Compound; Space group; Method; Result
Mg2RuSc2; I4/mmm, tetragonal; DFT-PBEsol; average volume per atom 20.2 Å3/atom
Sn2BaTe3; P-3m1, trigonal; DFT-PBEsol; electron band mass 0.17 mₑ
Ti2CaSrN4; P4mm, tetragonal; DFT (LDA); average volume per atom 13.4 Å3/atom
Fe3Ru3ZrHf2Si3; Imm2, orthorhombic; MACE-MPA-0 (machine-learned potential); "S-wave velocity of the polycrystalline material 3.031 km/s; θD from elastic constants 418.8 K"